{"compound": "α-cristobalite SiO₂(101) surface with 4.9 single silanol groups per nm²", "system": "band of the rock of CH3 bonded to Si (mixed with the antisymmetric Si-C stretch of CH3 bonded to Si; the 2nd highest in wavenumber of 3 such; 2 modes per cell) at the reacting site before the step O-SiMe3* + SiH2(NEt2)2 → O-SiH2(NEt2)* + SiMe3(NEt2) (earlier: SiMe3(NMe2) binds at O-H and loses NMe2 as HNMe2), 1.6 nm² cell", "method": "r²SCAN+rVV10", "remark": "not checked against measurements", "infrared intensity (per cell, field normal to the surface) [km/mol]": 0.1}